H2 adsorbed on amorphous HfO2 with 6.7 OH per nm², carrying the product of Mo(CO)6 → Mo(CO)5* + CO (1.19 nm² cell) was studied in r2SCAN+rVV10 (remark: one patch of a glass that a learned potential made), where its harmonic ΔS of adsorption at 250 °C and 1 bar equals -83 J/(mol K).

RuO4 adsorbed on 4H-SiC(0001) with 1 ML of H (one atop each surface Si) (0.98 nm² cell) was studied in r2SCAN+rVV10 (remark: on the hexagonally stacked one of this polytype's two terraces), where its harmonic ΔS of adsorption at 250 °C and 1 bar equals -129 J/(mol K).